Computed values

Crystal; Space group; Case; Functional; Remark; Result
adsorbate-free Mo(110); -; "band of the Al-C stretch of CH3 bonded to Al (mixed with the rock of CH3 bonded to Al; one mode per cell) at the reacting site after the step AlMe2(OiPr) → AlMe(OiPr)* + Me*, cell covering 1.1 square nanometres"; rev-vdW-DF2; "not checked against measurements; the product may have lower forms"; infrared intensity (per cell, field normal to the surface) 14 km/mol
Pd₂Si; No. 189; beryllium incorporated on the palladium sublattice (Be_Pd), lowest-energy inequivalent site, rich limits bounded by the elemental phases or spontaneous vacancy formation, competing compounds not considered; PBEsol on r2SCAN geometries; not checked against measurements; "solution energy (Pd-rich, Be from bulk Be) 1.13 eV; solution energy (Si-rich, Be from bulk Be) -0.02 eV"
α-cristobalite SiO₂(101) surface with 2.4 OSi(CH3)3 and 2.4 OH groups per nm²; -; "C atom (in a molecule with no bond to the surface; bonded to 2 O and C) of intact adsorbed EtCOOH, surface coverage 0.61 nm⁻²"; r2SCAN ΔSCF on r2SCAN+rVV10 geometries; "not checked against measurements; one of several forms of this termination; at best metastable, as a reacted form is lower"; initial-state part of the C 1s shift (relative to C bonded to 2 O and C in gaseous EtCOOH) 0.11 eV
inward hopping of O at the Si termination of Mo₃Si(110); -; 10.3 oxygen adatoms per square nanometer (7 per cell), all left on the surface but the most weakly bound, which moves from its best surface site to its best buried site no deeper than 2.15 Å; BEEF-vdW + harmonic transition-state theory on rescaled rev-vdW-DF2 geometries and vibrations; not checked against measurements; "log10 of the rate constant in s⁻¹ (200 °C) -9.4; log10 of the rate constant in s⁻¹ (300 °C) -5.5; log10 of the rate constant in s⁻¹ (400 °C) -2.8"